Calculations on Ge2Al2Se5 (P-3m1) with PET-MAD-S 1.6 (machine-learned potential) (remark: doubtful: it includes the strain energy of another functional's geometry) yield a formation enthalpy of -0.56 eV/atom.
Calculations on ordered AlSe0.625S0.375 (#6) with DFT-LDA (remark: doubtful: it includes the strain energy of another functional's geometry) yield a formation enthalpy of -0.85 eV/atom.
Calculations on ZrAlMo4N6 (#164) with DFT (PBE) yield a formation enthalpy of -0.63 eV/atom.
Calculations on B6N5As (#8) with SCAN (remark: doubtful: it includes the strain energy of another functional's geometry) yield a formation enthalpy of -0.67 eV/atom.
Calculations on bismuth tantalate (#141) with SevenNet-0 (machine-learned potential) yield a formation enthalpy of -2.16 eV/atom.
Calculations on ordered LuSi0.5Ge0.5 (#31) with SevenNet-l3i5 (machine-learned potential) yield a formation enthalpy of -0.79 eV/atom.
With SCAN, we obtain for HfTiC (#160) (remark: doubtful: it includes the strain energy of another functional's geometry) a formation enthalpy of -0.75 eV/atom.
Calculations on ordered Mg0.25Cd0.75O (#156) with SevenNet-0 (machine-learned potential) yield a formation enthalpy of -1.41 eV/atom.
Calculations on LuAuSn (F-43m) with DFT (PBEsol) yield a formation enthalpy of -0.80 eV/atom.
Experimentally, RbO (Immm) has a formation enthalpy of -1.223 eV/atom (298 K). With DFT-LDA, we obtain for RbO (#194) a formation enthalpy of -1.25 eV/atom.
Calculations on Ge2Si4C (Cm) with DFT (r2SCAN) (remark: doubtful: it includes the strain energy of another functional's geometry) yield a formation enthalpy of 0.20 eV/atom.
Calculations on a sheet of HfSn2STe4Se with DFT (PBEsol) yield a formation enthalpy of -0.40 eV/atom.
Calculations on Al3As2Sb (P3m1) with DFT-LDA yield a formation enthalpy of -0.36 eV/atom.
With DFT (PBE), we obtain for Cu2BiBr (#187) (remark: doubtful) a formation enthalpy of 0.08 eV/atom.
Calculations on Gd2NiIn10 (#139) with PBE+U yield a formation enthalpy of -0.12 eV/atom.
With DFT (PBE), we obtain for CoVO4 (#65) (remark: doubtful: it includes the strain energy of another functional's geometry) a formation enthalpy of -1.66 eV/atom.
With optB86b-vdW, we obtain for Cu2CoSn (Fm-3m) (remark: doubtful: it includes the strain energy of another functional's geometry) a formation enthalpy of 0.18 eV/atom.
Calculations on ordered Mg0.5Hg0.5Se (#115) with DFT (PBEsol) yield a formation enthalpy of -0.69 eV/atom.
With DFT (PBE), we obtain for CsKMnH6 (#216) a formation enthalpy of -0.10 eV/atom.
With DFT (PBEsol), we obtain for Au6BSi2 (#189) (remark: doubtful: it includes the strain energy of another functional's geometry) a formation enthalpy of 0.25 eV/atom.
Calculations on ordered GeS0.5Se0.5 (#166) with DFT (PBE) yield a formation enthalpy of -0.22 eV/atom.
With DFT (PBE), we obtain for GaYBN3 (P3m1) (remark: doubtful: it includes the strain energy of another functional's geometry) a formation enthalpy of -0.32 eV/atom.
With WC, we obtain for Ba2GeVS6 (#164) (remark: doubtful: it includes the strain energy of another functional's geometry) a formation enthalpy of -1.33 eV/atom.
Calculations on PbCaRu2O6 (I-42m) with DFT (PBE) (remark: doubtful: it includes the strain energy of another functional's geometry) yield a formation enthalpy of -1.31 eV/atom.
Calculations on YGaN2 (P3m1) with PET-OMat-S (machine-learned potential) yield a formation enthalpy of -0.88 eV/atom.
Calculations on WMo2VTe8 (Pm) with PBE+D3(BJ) yield a formation enthalpy of -0.24 eV/atom.
With DFT (PBEsol), we obtain for TiMo2CN2 (P-3m1) a formation enthalpy of -0.74 eV/atom.
Calculations on magnesium tin nitride (#156) with WC yield a formation enthalpy of -0.32 eV/atom.
In experiments on NaSb (P21/c), the formation enthalpy is -66.2 kJ/mol. Calculations on NaSb (F-43m) with PBE+D3(BJ) yield a formation enthalpy of 0.70 eV/atom.
Experimentally, Na2ZnO2 (phase not stated) has a formation enthalpy of -188 kcal/mol (298 K). Calculations on Na2ZnO2 (#14) with MACE-MPA-0 (machine-learned potential) yield a formation enthalpy of -1.49 eV/atom.
With PET-OMat-S (machine-learned potential), we obtain for AgFeP (#189) a formation enthalpy of 0.34 eV/atom.
With DFT-LDA, we obtain for ordered Hg0.6Zn0.4S0.6Se0.4 (#160) (remark: doubtful: it includes the strain energy of another functional's geometry) a formation enthalpy of -0.50 eV/atom.